DFT results

When the (0001) surface of LiZnBe3AsTe3 in P3m1 is calculated with r2SCAN meta-GGA, the surface formation energy is 0.33 J m-2.

When a (112) slab of tetragonal SnIr2TaZrSb in P-4m2, No. 115 is calculated with r2SCAN meta-GGA, the work function is 4.33 eV.